Calculated properties

| formula | space group | system | method | remark | result |
|---|---|---|---|---|---|
| ZnS | F-43m | antiphase boundary on (110), after sliding sideways from the ideal structure, under 3% tensile strain along the plane's normal, counting the work against that constant stress, repeated every 32 Å | HSE06 on r2SCAN geometries | not checked against measurements | theoretical band-gap shrinkage 1.769 eV; VBM shift relative to the perfect crystal 1.372 eV; conduction band offset relative to the perfect crystal (positive upward) -0.397 eV; theoretical Eg without the fault 3.162 eV |
| cadmium sulphide | P6₃mc | IDB* configuration of the (101̄0) inversion domain boundary, spacing between periodic images d = 29 Å | DFT (r2SCAN) | not checked against measurements; a shift away from the gap comes only from the repetition | theoretical band-gap shrinkage -0.009 eV; VBM shift relative to the perfect crystal 0.008 eV; conduction band offset relative to the perfect crystal (positive upward) 0.017 eV |
| indium phosphide | P6₃mc | IDB* configuration of the (112̄0) inversion domain boundary, spacing between periodic images d = 30 Å | TASK on r2SCAN geometries | not checked against measurements; a shift away from the gap comes only from the repetition | theoretical band-gap shrinkage -0.034 eV; VBM shift relative to the perfect crystal -0.005 eV; conduction band offset relative to the perfect crystal (positive upward) 0.029 eV |
| SiC | P63mc | double Shockley stacking fault (6,2) on (0001), 4H polytype, Zhdanov numbers counted towards the Si face, under 3% compressive strain along the plane's normal, counting the work against that constant stress, repeated every 49 Å | HSE06 on r2SCAN geometries | not checked against measurements | theoretical band-gap shrinkage 0.749 eV; VBM shift relative to the perfect crystal 0.018 eV; conduction band offset relative to the perfect crystal (positive upward) -0.731 eV; theoretical Eg without the fault 3.009 eV |
| cadmium selenide | P6₃mc | I1 stacking fault on (0001), spacing between periodic images d = 53 Å | TASK on r2SCAN geometries | not checked against measurements | theoretical band-gap shrinkage 0.009 eV; VBM shift relative to the perfect crystal 0.001 eV; conduction band offset relative to the perfect crystal (positive upward) -0.007 eV |
| aluminum nitride | P6₃mc | (0001) lamella of four cubic-stacked layers, for the pair of interfaces, repeat distance 55 Å | TASK on r2SCAN geometries | not checked against measurements | theoretical band-gap shrinkage 1.342 eV; VBM shift relative to the perfect crystal 0.226 eV; conduction band offset relative to the perfect crystal (positive upward) -1.116 eV |
| boron arsenide | F4̄3m | extrinsic SF on (111), spacing between periodic images d = 53 Å | TASK on r2SCAN geometries | not checked against measurements; a shift away from the gap comes only from the repetition | theoretical band-gap shrinkage 0.004 eV; VBM shift relative to the perfect crystal 0.038 eV; conduction band offset relative to the perfect crystal (positive upward) 0.034 eV |
| gallium nitride | P6₃mc | IDB* configuration of the (101̄0) inversion domain boundary, 3% tensile strain normal to the plane, including the work done against the constant normal stress, periodic repeat of 32 Å | TASK on r2SCAN geometries | not checked against measurements; a shift away from the gap comes only from the repetition | theoretical band-gap shrinkage -0.017 eV; VBM shift relative to the perfect crystal -0.006 eV; conduction band offset relative to the perfect crystal (positive upward) 0.011 eV |
| GaSb | F-43m | coherent twin boundary on (111), a rotation twin, under 2% compressive biaxial strain in the plane, repeated every 36 Å | HSE06 on r2SCAN geometries | not checked against measurements; a shift away from the gap comes only from the repetition | theoretical band-gap shrinkage -0.008 eV; VBM shift relative to the perfect crystal 0.013 eV; conduction band offset relative to the perfect crystal (positive upward) 0.021 eV |
| silicon | P6₃/mmc | I1 stacking fault on (0001), spacing between periodic images d = 48 Å | DFT (r2SCAN) | not checked against measurements; a shift away from the gap comes only from the repetition | theoretical band-gap shrinkage -0.014 eV; VBM shift relative to the perfect crystal -0.013 eV; conduction band offset relative to the perfect crystal (positive upward) 0.000 eV |
| gallium phosphide | P6₃mc | Holt-type inversion domain boundary on (101̄0), sheared in-plane away from the ideal structure, repeat length 30 Å | TASK on r2SCAN geometries | not checked against measurements | theoretical band-gap shrinkage 0.455 eV; VBM shift relative to the perfect crystal 0.340 eV; conduction band offset relative to the perfect crystal (positive upward) -0.115 eV |
| zinc telluride | F4̄3m | antiphase domain boundary on (110), sheared in-plane away from the ideal structure, repeat length 30 Å | HSE06 on r2SCAN geometries | not checked against measurements | theoretical band-gap shrinkage 1.087 eV; VBM shift relative to the perfect crystal 0.598 eV; conduction band offset relative to the perfect crystal (positive upward) -0.490 eV; theoretical Eg without the fault 2.238 eV |
| gallium arsenide | P6₃mc | IDB* configuration of the (112̄0) inversion domain boundary, spacing between periodic images d = 30 Å | TASK on r2SCAN geometries | not checked against measurements; a shift away from the gap comes only from the repetition | theoretical band-gap shrinkage -0.007 eV; VBM shift relative to the perfect crystal -0.014 eV; conduction band offset relative to the perfect crystal (positive upward) -0.006 eV |